First-principles data

Calculations on Sc incorporated on the Ti sublattice in anatase TiO2 with DD-RSH-CAM (remark: this charge state isn't settled) yield a distance from the Sc atom to its nearest neighbour, O (charge +3) of 1.93 Å and a displacement of the Sc atom from the lattice site (charge +3) of 0.18 Å.